Task: estimate the ωB97X-D3(BJ) result for gaseous Zr(MeCp)Me(OMe) (name: methoxo(methyl)(methylcyclopentadienyl)zirconium).
Answer: methyl Hirshfeld spin population 0.02 and Hirshfeld spin pop. on OMe 0.01

Q: What does ωB97X-D3(BJ) give for gaseous SiHMeCl2⁺ (doublet, cation of: dichloro(methyl)silane)?
A: The methyl Hirshfeld spin population is 0.61 and the Hirshfeld spin population on each Cl atom is 0.08.

Task: estimate the ωB97X-D3(BJ) result for gaseous MoCp2Me⁺ (triplet, cation of: bis(cyclopentadienyl)(methyl)molybdenum) (remark: a ground state's spin is unsure).
Answer: methyl Hirshfeld spin population 0.06